Simulation summary

r2SCAN+rVV10 gives the reaction CH2* → CH* + H* (decomposition of an adsorbed fragment; the group's H moves to a surface Ge atom that is two bonds from its site) bridging the two atoms of one dimer (Ge and Ge) on otherwise adsorbate-free Si(001)(2×1) whose topmost atomic layer is Ge (2.36 nm² cell) a d_H–Ge (newly formed bond, final state) of 1.54 angstrom.